Simulation summary

| Compound | Functional | Remark | Static k value |
|---|---|---|---|
| melt-quenched amorphous Hf0.54Al0.28Si0.18O1.495N0.243 | r2SCAN | a learned potential made the glass | 13.5 |
| melt-quenched amorphous (Nb2O5)0.418(TiO2)0.582 | r2SCAN | a learned potential made the glass | 27.2 |
| melt-quenched amorphous (HfO2)0.5(Al2O3)0.191(Lu2O3)0.125(SiO2)0.184 | r2SCAN | a learned potential made the glass | 13.3 |
| melt-quenched amorphous (In2O3)0.617(Al2O3)0.15(Ga2O3)0.103(SnO2)0.131 | r2SCAN | a learned potential made the glass | 15.4 |
| melt-quenched amorphous (SnO2)0.601(Ga2O3)0.252(In2O3)0.147 | r2SCAN | a learned potential made the glass | 14.5 |
| melt-quenched amorphous (La2O3)0.258(ZrO2)0.491(SrO)0.252 | r2SCAN | a learned potential made the glass | 22.6 |
| melt-quenched amorphous Ga13Sn11In9Se67 | r2SCAN | a learned potential made the glass | 15.3 |
| melt-quenched amorphous (SiO2)0.87(CaO)0.13 | r2SCAN | a learned potential made the glass | 5.00 |
| melt-quenched amorphous (Al2O3)0.389(ZrO2)0.542(TiO2)0.069 | r2SCAN | a learned potential made the glass | 14.7 |
| amorphous Zr45Sr33Al17La5 oxynitride with 38% N | r2SCAN | a learned potential made the glass | 17.7 |
| melt-quenched amorphous (SnO2)0.719(SiO2)0.24(In2O3)0.042 | r2SCAN | a learned potential made the glass | 11.4 |
| melt-quenched amorphous B0.54Si0.46O1.459N0.18 | r2SCAN | a learned potential made the glass | 3.91 |
| amorphous Si58Al37Zr5 oxide | r2SCAN | a learned potential made the glass | 5.75 |
| amorphous Hf53Al47 oxynitride with 23% N | r2SCAN | a learned potential made the glass | 16.5 |
| melt-quenched amorphous (ZrO2)0.647(HfO2)0.197(La2O3)0.098(Y2O3)0.058 | r2SCAN | a learned potential made the glass | 23.2 |
| melt-quenched amorphous (Al2O3)0.361(BaO)0.476(MgO)0.163 | r2SCAN | a learned potential made the glass | 11.1 |
| melt-quenched amorphous Ge6Sb34Se60 | r2SCAN | a learned potential made the glass | 23.0 |
| melt-quenched amorphous (ZrO2)0.626(Al2O3)0.153(SiO2)0.147(Ta2O5)0.074 | r2SCAN | a learned potential made the glass | 15.9 |
| melt-quenched amorphous Si6As28Se45S21 | r2SCAN | a learned potential made the glass | 9.05 |
| melt-quenched amorphous (SiO2)0.506(B2O3)0.201(Al2O3)0.097(TiO2)0.195 | r2SCAN | a learned potential made the glass | 5.53 |
| melt-quenched amorphous Hf0.62Si0.19Mg0.13Al0.06O1.227N0.409 | r2SCAN | a learned potential made the glass | 16.8 |
| melt-quenched amorphous (TiO2)0.649(Ta2O5)0.264(Nb2O5)0.088 | r2SCAN | a learned potential made the glass | 24.0 |
| melt-quenched amorphous (Al2O3)0.235(HfO2)0.407(MgO)0.358 | r2SCAN | a learned potential made the glass | 13.2 |
| melt-quenched amorphous (PbO)0.23(TeO2)0.77 | r2SCAN | a learned potential made the glass | 26.2 |
| melt-quenched amorphous (HfO2)0.82(SrO)0.18 | r2SCAN | a learned potential made the glass | 18.7 |
| melt-quenched amorphous (Ta2O5)0.639(TiO2)0.279(HfO2)0.082 | r2SCAN | a learned potential made the glass | 19.4 |
| melt-quenched amorphous (In2O3)0.786(HfO2)0.214 | r2SCAN | a learned potential made the glass | 17.4 |
| melt-quenched amorphous (ZnO)0.556(GeO2)0.333(In2O3)0.111 | r2SCAN | a learned potential made the glass | 11.2 |
| amorphous Ge33Te35Se32 | r2SCAN | a learned potential made the glass | 16.7 |
| amorphous Al68Hf19Ti13 oxide | r2SCAN | a learned potential made the glass | 12.9 |
| melt-quenched amorphous (SiO2)0.758(La2O3)0.242 | r2SCAN | a learned potential made the glass | 11.9 |
| melt-quenched amorphous (Y2O3)0.266(SrO)0.481(HfO2)0.253 | r2SCAN | a learned potential made the glass | 17.0 |